DFT results

formula & symmetry & system & functional & algebraically smallest eigenvalue of P$_{ij}$, the elastic dipole tensor, in the 0 charge state (positive if the crystal expands) [eV] & intermediate principal elastic dipole component, charge 0 (sign convention: positive = expansive) [eV] & largest eigenvalue of the defect force-dipole tensor at charge 0 (positive when the defect expands the lattice) [eV] \\
\hline
C & Fd-3m & Al on C's site, in its lowest form at each charge & HSE06 hybrid DFT & 23.7 & 32.4 & 32.4 \\